Simulation summary

| Compound | Symmetry | System | Method | Remark | Conduction band minimum below the vacuum level [eV] |
|---|---|---|---|---|---|
| In4Ga2Te3Se3 | Cm | sheet, 2 layers | rVV10 | doubtful | 4.60 |
| SrMgSn | Pnma | (001) surface, 8.7 Å film | hybrid DFT (HSE06) | - | 2.10 |
| Tl2PtCl4Br2 | I4/mmm | (101) surface, 22.8 Å film | hybrid DFT (HSE06) | - | 4.80 |
| GaAl2N2P | P3m1 | (11-20) surface, 5.0 Å film | HISS | - | 3.67 |
| orthorhombic LaYbO$_3$ | Pnma | (100) slab, 12.0 Å thick film | N12 | 4f levels left out | 1.84 |
| orthorhombic RbVO$_3$ | Pbcm | (010) slab, 17.0 Å thick film | hybrid DFT (HSE06) | - | 2.89 |
| monoclinic SiGe | P2$_1$/m | (010) slab, d$_{slab}$ = 3.9 Å, hydrogen termination | DFT (r2SCAN) | - | 2.74 |
| trigonal NaLiBe$_2$As$_2$ | P$\bar{3}$m1 | (11$\bar{2}$0) slab, 3.8 Å thick film | DFT (r2SCAN) | - | 2.20 |
| hexagonal Zn$_3$Se$_2$Te | P6$_3$mc | (10$\bar{1}$0) slab, 7.1 Å thick film | DFT (r2SCAN) | - | 3.56 |
| tetragonal Fr$_2$TaOCl$_5$ | I4mm | (100) slab, 14.2 Å thick film | HISS | - | 3.39 |
| MnPt$_3$O$_8$ | - | Sb$_\text{Pt}$ defect in a sheet, 1 of 9 replaced | DFT (r2SCAN) | - | 6.09 |
| CdHg2Zn2Te5 | R3m | (010) surface, 6.7 Å film | DFT (PBEsol) | - | 3.89 |
| monoclinic In$_3$SbS$_6$ | P2$_1$/m | (010) slab, 7.7 Å thick film | rMS-RPBEl | - | 3.96 |
| rhombohedral Ca$_2$BiSb | R3m | (11$\bar{2}$0) slab, 7.3 Å thick film | hybrid DFT (HSE06) | - | 3.72 |
| Ge2SnF8 | C2/m | sheet, 1 layer | DFT-LDA | - | 3.93 |
| cubic KAt | Fm$\bar{3}$m | (110) slab, 12.7 Å thick film | TM | - | 2.12 |